two-atom system of uncharged Zr and Pt in free space, lowest electronic state found, relative to the separate atoms
functional: scalar-relativistic r2SCAN
remark: not checked against measurements
interaction energy (0.8 Å apart): 660.2 eV
interaction energy (0.9 Å apart): 394.2 eV
interaction energy (1 Å apart): 237.8 eV